According to PBEsol, NaSr2AcTe2Se2 in P2/m has a polycrystalline transverse sound velocity of 2.054 km s⁻¹ and a θ_D from elastic constants of 212.8 K.